compound; space group; theory; formation energy referenced to the R3 phases of Ga6AsP5 and Al6AsP5 [meV/atom]
Al2Ga4AsP5; P1; GFN1-xTB (tight binding); -40.23